First-principles data

## Rb2Hg3Pb2S8 (rubidium mercury lead sulfide) (P-1)
MS0 results
mean electron mass: 0.56 m_e